{"compound": "a-SiO₂ slab with 4.1 surface OH per nm²", "system": "tetrakis(dimethylamido)hafnium adsorbed on a full inhibitor layer of dichlorodimethylsilane (bound by SiMe2Cl2 + H* → SiC2H6Cl* + HCl; 2.8 per nm²), less one molecule per cell,, 1.45 nm² supercell", "method": "rev-vdW-DF2//r²SCAN+rVV10", "remark": "not checked against measurements; one patch of a glass that a learned potential made; the slab has a lower form", "molecular adsorption energy (negative if bound) [eV]": -0.71}
{"compound": "InGaZnO₄ in a low-density amorphous state at 4.75 g/cm³", "system": "O atom (bonded to 2 Ga and 1 Zn; 3.11 Å from the defect) at interstitial H (charge +1; as a hydroxyl; nearest metals Ga at 2.4 Å, Zn at 2.5 Å, Zn at 2.7 Å, Zn at 2.7 Å and Zn at 3.2 Å)", "method": "HSE06 on r²SCAN geometries", "remark": "such values missed their lab check; a learned potential made the glass", "quadrupole coupling C_Q of ¹⁷O [MHz]": 4.82}
{"compound": "monoclinic HfO₂", "system": "tungsten interstitial defect (Wᵢ), charge +1, spin 1/2, about C1 symmetry, nucleus: Hf with 7 O at 2.10 to 2.26 Å and 1 W at 2.84 Å, 2.84 Å from the atom with the most spin", "method": "r²SCAN on HSE06 geometries", "net spin on the atom (in its Voronoi cell) [electrons]": 0.012}
{"compound": "gaseous ZnH2", "system": "name: zinc dihydride", "method": "ωB97M-V without VV10//ωB97X-D3(BJ)", "remark": "not checked against measurements", "mean static electronic polarizability [Å³]": 4.28}
{"compound": "the gas-phase reaction YCp2(NEtMe) → YCp2 + NEtMe", "method": "a collision-limit estimate on r²SCAN-D4//PBE0-D3(BJ)", "remark": "not checked against measurements", "log10 of an upper bound on the high-pressure rate constant in s⁻¹ (200 °C)": -15.7, "log10 of an upper bound on the high-pressure rate constant in s⁻¹ (300 °C)": -9.4, "log10 of an upper bound on the high-pressure rate constant in s⁻¹ (400 °C)": -5.0}
{"compound": "gas-phase dissociative ionization e⁻ + AlCl3(thf) → AlCl3 + THF⁺ + 2 e⁻", "system": "thf: tetrahydrofuran", "method": "B2GP-PLYP-D3(BJ)//ωB97X-D3(BJ)", "remark": "not checked against measurements", "thermochemical threshold energy at 0 K [eV]": 10.97}
{"compound": "gaseous W(iPr)Cl5⁻", "system": "doublet, anion of: pentachloro(isopropyl)tungsten", "method": "ωB97X-D3(BJ)", "zero-point energy [eV]": 2.726}
{"compound": "Si(111) capped by a monolayer of F, one on each topmost Si", "system": "etch step (*Si)2SiF2 + F2(g) → (*Si)SiF3 + *SiF (F2 breaking the Si-Si back bond; once the site has reacted with 1 F2), 1.15 nm² surface cell", "method": "HSE06-D3(BJ)//r²SCAN+rVV10", "remark": "not checked against measurements; a ligand bridges two atoms, which the equation doesn't show; an adsorbed atom starts beneath the surface; other bonds change too", "reaction energy (from the separated reactants to the product) [eV]": -6.01}